Computed values

1. free-standing (101) slab of tetragonal (P42/nmc) ZrO2 with 6 cation layers, indexed on a 3.6 × 3.6 × 5.2 Å cell, bare, doped with 1 Al for Zr and 1 F for O per 45 Å² cell, dopants in the outermost cation layer: r²SCAN+rVV10 (remark: this method missed its lab check) segregation energy E_seg relative to the slab centre (negative = favourable) -1.018 eV per Al